Simulation summary

Calculations on a two-dimensional crystal of 1T-SnSSe (1 layer thick) with PET-OMAD-S+D3(BJ) (machine-learned potential) yield a cleavage energy of 0.54 J/m2.